First-principles data

Task: estimate the r2SCAN result for intermetallic Co$_{13}$Ni$_{16}$ (I$\bar{4}$3m, No. 217).
Answer: Co 3d orbital occupancy per atom 7.7, barycentre of the filled part of the Co 3d band referenced to the Fermi energy -3.19 eV, Ni 3d orbital occupancy per atom 8.8 and barycentre of the filled part of the Ni 3d band referenced to the Fermi energy -2.27 eV

Task: estimate the r2SCAN+rVV10 result for triclinic C4H6CdClN2O4P (P-1, no. 2).
Answer: G-modulus 11.3 GPa, Young's modulus (Y) 29.9 GPa, Poisson's ratio ν 0.32, mass density 2.65 g/cm³, bulk modulus B 23.2 GPa and elastic anisotropy (universal index) 4.2